Q: What does harmonic transition-state theory on optB88-vdW//rev-vdW-DF2 give for the reaction Ru(PhEt)(chd)* → Ru(cyclo[CH2CHCHCHCHCH])(PhEt)* + H* on Ru(10-15) precovered with 11.8 H per nm² (1.69 nm² cell, PhEt: ethylbenzene, chd: 1,3-cyclohexadiene) (remark: the same calculation in rev-vdW-DF2 missed its lab check on clean surfaces' barriers; an adsorbate's ring lies on the surface, and has nearly left its metal; the barrier may be too low, as DFT didn't follow the whole path; may be too fast, as any rise to the separated fragments isn't counted)?
A: The log10 of the forward rate constant in s⁻¹ at 200 °C is 8.4, the log10 of the forward rate constant in s⁻¹ at 300 °C is 9.1 and the log10 of the forward rate constant in s⁻¹ at 400 °C is 9.7.

Task: estimate the harmonic transition-state theory on r2SCAN+rVV10//rev-vdW-DF2 result for the reaction TiBr4* → TiBr3* + Br* on Si-terminated C54-TiSi2(111) precovered with 8.8 CH3 per nm² (1.36 nm² cell) (remark: the same calculation in rev-vdW-DF2 missed its lab check on clean surfaces' barriers; the surface itself rearranges; the layer rearranges into a higher form than its reference, and a lower one may exist; may include a further rebuilding of the surface; may be too fast, as any rise to the separated fragments isn't counted).
Answer: log10 of the forward rate constant in s⁻¹ at 200 °C -3.2, log10 of the forward rate constant in s⁻¹ at 300 °C -0.6, log10 of the forward rate constant in s⁻¹ at 400 °C 1.2 and log10 of the unblocked reaction probability per gas-surface encounter at 300 °C (no blocking by the layer) -12.2

Task: estimate the harmonic transition-state theory on rev-vdW-DF2 result for the elementary step AlH(CH₃)₂* → AlH(CH₃)* + CH₃* on θ-CuAl₂(001) (Al termination) precovered with 2.2 hexafluoroacetylacetonate (hfac) per nm² (1.83 nm² cell, hfac: hexafluoroacetylacetonate) (remark: this method missed its lab check on clean surfaces' barriers; the layer rearranges into a lower form than its reference; counts from the reactant's rearranged layer; the search may have missed a lower arrangement of the layer).
Answer: log10 of the forward rate constant in s⁻¹ at 200 °C 9.8, log10 of the forward rate constant in s⁻¹ at 300 °C 10.3 and log10 of the forward rate constant in s⁻¹ at 400 °C 10.7

Q: What does harmonic transition-state theory on RPBE//rev-vdW-DF2 give for the reaction Ir(C2H4)2(Cp)* → Ir(cyclo[CCHCHCHCH])(C2H4)2* + H* on Ir(211) precovered with 7.7 O per nm² (1.82 nm² cell) (remark: may be too fast, as any rise to the separated fragments isn't counted)?
A: The log10 of the forward rate constant in s⁻¹ at 200 °C is -0.5, the log10 of the forward rate constant in s⁻¹ at 300 °C is 1.7 and the log10 of the forward rate constant in s⁻¹ at 400 °C is 3.4.

Q: What does harmonic transition-state theory on r2SCAN+rVV10//rev-vdW-DF2 give for the reaction N2H4* + CH3O* → CH3OH* + NH2NH* on Hf/N-terminated HfN(100) (remark: the same calculation in rev-vdW-DF2 missed its lab check on barriers; a lower minimum lies just before the saddle)?
A: The log10 k_fwd (s⁻¹ per site, unit coverages) at 200 °C is 5.0, the log10 k_fwd (s⁻¹ per site, unit coverages) at 300 °C is 6.3 and the log10 k_fwd (s⁻¹ per site, unit coverages) at 400 °C is 7.2.

Task: estimate the harmonic transition-state theory on RPBE//rev-vdW-DF2 result for the reaction dmap* → CH3CHCH2N(CH3)CH3* + O* on Al-terminated Ni2Al3(10-11) (dmap: 1-dimethylamino-2-propoxide).
Answer: log10 of the forward rate constant in s⁻¹ at 200 °C -0.6, log10 of the forward rate constant in s⁻¹ at 300 °C 1.9, log10 of the forward rate constant in s⁻¹ at 400 °C 3.7 and log10 of the reverse reaction rate per site in s⁻¹ at unit coverages and 300 °C -11.6

Q: What does harmonic transition-state theory on optB88-vdW//rev-vdW-DF2 give for the reaction CHCNH2* → CHCNH* + H* on Co/Si-terminated CoSi2(110) (remark: the same calculation in rev-vdW-DF2 missed its lab check on barriers)?
A: The log10 of the forward rate constant in s⁻¹ at 200 °C is -0.5, the log10 of the forward rate constant in s⁻¹ at 300 °C is 1.7, the log10 of the forward rate constant in s⁻¹ at 400 °C is 3.3, the log10 of the reverse reaction rate per site in s⁻¹ at unit coverages and 300 °C is 5.0 and the base-10 logarithm of the reactive sticking coefficient at 300 °C is 0.0.

Q: What does harmonic transition-state theory on r2SCAN+rVV10//rev-vdW-DF2 give for the reaction TiCpCl3* + H* → TiCl3* + CpH* on Si/Ti-terminated Ti5Si3(0001) (remark: the same calculation in rev-vdW-DF2 missed its lab check on barriers; run without spin, with rev-vdW-DF2's change with spin added; the program warned about an electronic state; a much lower path may exist; DFT didn't follow the whole path)?
A: The log10 k_fwd (s⁻¹ per site, unit coverages) at 200 °C is -16.1, the log10 k_fwd (s⁻¹ per site, unit coverages) at 300 °C is -10.9, the log10 k_fwd (s⁻¹ per site, unit coverages) at 400 °C is -7.3 and the log10 of the reverse reaction rate per site in s⁻¹ at unit coverages and 300 °C is -14.6.

Q: What does harmonic transition-state theory on optB88-vdW//rev-vdW-DF2 give for the reaction cyclo[C(CH)CHCHCHCH]* → cyclo[C(C)CHCHCHCH]* + H* on Si-terminated HfSi(210) (axes b < c < a) (remark: the same calculation in rev-vdW-DF2 missed its lab check on barriers)?
A: The log10 of the forward rate constant in s⁻¹ at 200 °C is 5.5, the log10 of the forward rate constant in s⁻¹ at 300 °C is 6.8, the log10 of the forward rate constant in s⁻¹ at 400 °C is 7.8 and the log10 of the reverse reaction rate per site in s⁻¹ at unit coverages and 300 °C is 8.1.

Q: What does harmonic transition-state theory on RPBE//rev-vdW-DF2 give for surface SiH₃CH₃ splitting into CH₃ and SiH₃, all adsorbed, on Co/Si-terminated CoSi(100) precovered with 8.5 Cl per nm² (cell cross-section 1.17 nm^2) (remark: the surface itself rearranges; the saddle has no imaginary mode on a rigid slab; the layer rearranges into a higher form than its reference, and a lower one may exist; the reactant is unbound in this method, so this means little)?
A: The log10 of the forward rate constant in s⁻¹ at 200 °C is -32.8, the log10 of the forward rate constant in s⁻¹ at 300 °C is -25.5 and the log10 of the forward rate constant in s⁻¹ at 400 °C is -20.4.

Task: estimate the harmonic transition-state theory on rev-vdW-DF2 result for the reaction NiCl2* + Si* → NiCl* + SiCl* on Ni/Si-terminated NiSi(010) (axes b < a < c) (remark: this method missed its lab check on barriers; the barrier may be too low, as DFT didn't follow the whole path).
Answer: log10 k_fwd (s⁻¹ per site, unit coverages) at 200 °C 9.0, log10 k_fwd (s⁻¹ per site, unit coverages) at 300 °C 9.6, log10 k_fwd (s⁻¹ per site, unit coverages) at 400 °C 10.1 and log10 of the reverse reaction rate per site in s⁻¹ at unit coverages and 300 °C 4.8

Q: What does harmonic transition-state theory on rev-vdW-DF2 give for the reaction Mo(Cp)* + H* → Mo* + CpH* on Mo/N-terminated β-Mo2N(001) (remark: this method missed its lab check on barriers; a lower minimum lies just before the saddle; only an estimate, as no saddle converged)?
A: The log10 k_fwd (s⁻¹ per site, unit coverages) at 200 °C is -5.1, the log10 k_fwd (s⁻¹ per site, unit coverages) at 300 °C is -2.0 and the log10 k_fwd (s⁻¹ per site, unit coverages) at 400 °C is 0.2.

Task: estimate the harmonic transition-state theory on r2SCAN+rVV10//rev-vdW-DF2 result for the reaction Ni(CH2CHCH2)(Cp)* → Ni(Cp)* + CH2CHCH2* on Si-terminated NiSi2(111) precovered with 5.2 H per nm² (cell cross-section 1.15 nm^2) (remark: the same calculation in rev-vdW-DF2 missed its lab check on clean surfaces' barriers; the layer rearranges into a higher form than its reference, and a lower one may exist; DFT didn't follow the whole path; may be too fast, as any rise to the separated fragments isn't counted).
Answer: log10 of the forward rate constant in s⁻¹ at 200 °C 6.5, log10 of the forward rate constant in s⁻¹ at 300 °C 7.8, log10 of the forward rate constant in s⁻¹ at 400 °C 8.8 and log10 of the unblocked reaction probability per gas-surface encounter at 300 °C (no blocking by the layer) 0.0

Q: What does harmonic transition-state theory on rev-vdW-DF2 give for the reaction Pt(CH3)(Cp)* → Pt(CH3)* + (Cp)* on Pt(111) (remark: this method missed its lab check on barriers; an adsorbate's ring lies on the surface, and has nearly left its metal; the saddle has no imaginary mode on a rigid slab)?
A: The log10 of the forward rate constant in s⁻¹ at 200 °C is 9.3, the log10 of the forward rate constant in s⁻¹ at 300 °C is 10.1 and the log10 of the forward rate constant in s⁻¹ at 400 °C is 10.6.

Q: What does harmonic transition-state theory on optB88-vdW//rev-vdW-DF2 give for the reaction Pt(CH3)2(CO)2* → Pt(CH3)(CO)2* + CH3* on Si-terminated PtSi(011) (axes b < a < c) precovered with 5.7 I per nm² (cell cross-section 1.58 nm^2) (remark: the same calculation in rev-vdW-DF2 missed its lab check on clean surfaces' barriers; the surface itself rearranges; the layer rearranges into a higher form than its reference, and a lower one may exist; may be too fast, as any rise to the separated fragments isn't counted)?
A: The log10 of the forward rate constant in s⁻¹ at 200 °C is -7.5, the log10 of the forward rate constant in s⁻¹ at 300 °C is -4.2, the log10 of the forward rate constant in s⁻¹ at 400 °C is -1.8 and the log10 of the unblocked reaction probability per gas-surface encounter at 300 °C (no blocking by the layer) is -16.5.

Q: What does harmonic transition-state theory on rev-vdW-DF2 give for the reaction AlH3(N(CH3)3)* → AlH2(N(CH3)3)* + H* on Al-terminated Al3Ti(110) precovered with 10.0 Cl per nm² (cell cross-section 1.4 nm^2) (remark: this method missed its lab check on clean surfaces' barriers; the surface itself rearranges; an adsorbed state may be short-lived; it may split as it lands; the layer has a lower arrangement that the search missed; the layer rearranges into a higher form than its reference, and a lower one may exist; may include a further rebuilding of the surface; no saddle, and the path may rise further; may be too fast, as any rise to the separated fragments isn't counted)?
A: The log10 of the forward rate constant in s⁻¹ at 200 °C is 5.8, the log10 of the forward rate constant in s⁻¹ at 300 °C is 7.1 and the log10 of the forward rate constant in s⁻¹ at 400 °C is 8.0.